Task: estimate the rev-vdW-DF2 result for the reaction CH3CH2OH* + O* → CH3CH2O* + OH* on Mo(110).
Answer: O-H distance in the transition state (breaking bond) 1.23 Å, H-O distance in the transition state (forming bond) 1.19 Å, magnitude of the transition state's imaginary frequency (rigid slab) 839 cm-1, net Bader charge on the adsorbate in the transition state -1.19 e and zero-point correction to the forward barrier -0.12 eV